Simulation summary

CsAlTe2 (C2/c) by r2SCAN+rVV10 -> formation energy per atom -1.00 eV per atom